First-principles data

At the r2SCAN+U shifted to the HSE06 gap level, monoclinic CaLaFeTiO₆ [Pc, monoclinic] shows a direct-transition absorption onset at α = 1 × 10⁴ cm⁻¹ of 3.61 eV, a theoretical absorption onset relative to the band gap of 0.14 eV, a direct-transition absorption onset at α = 10 × 10⁴ cm⁻¹ of 4.08 eV, an optical absorption coefficient for vertical transitions at a wavelength of 589 nm of 0.00 per μm and a photovoltaic efficiency limit of a 0.5 μm film from direct optical transitions of 0.9 %. At the r2SCAN level, hexagonal Zr₆RhGa₂ [P-62m, hexagonal] shows a zirconium 4d occupation number per atom of 3.0, an occupied Zr 4d band center relative to the Fermi level of -1.53 eV, a rhodium 4d occupation number per atom of 8.2, an occupied Rh 4d band center relative to the Fermi level of -3.38 eV, a gallium 4s occupation number per atom of 1.2 and an occupied Ga 4s band center relative to the Fermi level of -6.34 eV.